Calculated properties

According to r²SCAN+rVV10, acetylacetone (enol) adsorbed on fluorinated MgO(111), with 13.1 bridging F per nm² (coverage 1.09 per nm², intact) has a min. nonbonded d(O···Mg), O in adsorbate, Mg in surface of 3.55 Å. According to RPBE//rev-vdW-DF2, bond cleavage in WOCl4* forming WOCl3* + Cl* on Si-terminated tetragonal WSi2(112) after preadsorption of 6.4 Cl atoms nm⁻² (A = 1.24 nm²) (remark: the layer has a lower arrangement that the search missed; the surface itself rearranges; may include a further rebuilding of the surface; any barrier to entering the layer is left out; only an estimate, as no saddle converged) has a TS energy vs. gas-phase reactant of 1.54 eV.